With r2SCAN+rVV10, we obtain for AgNpH2Cl8 [P-1] a VB1–VB2 splitting in the spin channel of the VBM of 0.07 eV.